{"formula": "PbBr2", "sg": "Pnma", "case": "sheet, 2 layers", "xc": "LDA", "ionization potential [eV]": 7.11}
{"formula": "wurtzite boron phosphide (101̄0) surface", "case": "16.6 Å thick film", "xc": "r²SCAN", "ionization potential [eV]": 5.07}
{"formula": "ordered HgSe₀.₅Te₀.₅ (110) surface", "sg": "Pmc2₁", "case": "3.9 Å thick film", "xc": "PBE+D3(BJ)", "ionization potential [eV]": 5.18}
{"formula": "c-silicon (111) surface", "case": "6.3 Å thick hydrogen-passivated film", "xc": "HSE06", "ionization potential [eV]": 5.31}
{"formula": "CdCl₂ (cadmium chloride)", "case": "antimony on the cadmium site in a sheet, 25% Sb-doped", "xc": "r²SCAN", "ionization potential [eV]": 5.56}
{"formula": "ordered Ga₀.₅Al₀.₅Sb (112̄0) surface", "sg": "R3m", "case": "4.4 Å thick film", "xc": "LDA", "ionization potential [eV]": 5.19}
{"formula": "SnSSe", "sg": "Cm", "case": "isolated sheet, thickness of 2 layers", "xc": "HSE06@PBE", "remark": "doubtful", "ionization potential [eV]": 6.63}
{"formula": "Ge4Si3C", "sg": "Cm", "case": "(010) surface, 9.4 Å film", "xc": "LDA", "ionization potential [eV]": 4.89}
{"formula": "InGaN2", "sg": "Pmc21", "case": "(010) surface, 5.8 Å film", "xc": "PBE", "ionization potential [eV]": 5.01}
{"formula": "ordered Ge₀.₅Si₀.₅O₂ (001) surface", "sg": "P2₁/c", "case": "4.7 Å thick film", "xc": "PBE", "ionization potential [eV]": 7.33}
{"formula": "Ga3AsSb2", "sg": "P3m1", "case": "(11-20) surface, 8.5 Å film", "xc": "PBE+D3", "ionization potential [eV]": 4.61}
{"formula": "NaLaO₂ (sodium lanthanum oxide)", "sg": "I4₁/amd", "case": "(001) surface, 14.2 Å thick film", "xc": "r2SCAN+rVV10", "ionization potential [eV]": 3.35}
{"formula": "rhombohedral chromium(III) chloride", "sg": "R3̄", "case": "isolated sheet, layer number N = 1", "xc": "rev-vdW-DF2", "ionization potential [eV]": 6.77}
{"formula": "ordered PtS₀.₅Se₁.₅", "sg": "Pm", "case": "isolated sheet, thickness of 2 layers", "xc": "r2SCAN+rVV10", "remark": "doubtful", "ionization potential [eV]": 5.76}
{"formula": "CdZnNBr", "sg": "R3m", "case": "(11-20) surface, 5.2 Å film", "xc": "PBE", "ionization potential [eV]": 4.99}
{"formula": "Na3ScCl6", "sg": "P21/c", "case": "(010) surface, 7.2 Å film", "xc": "r²SCAN", "ionization potential [eV]": 7.37}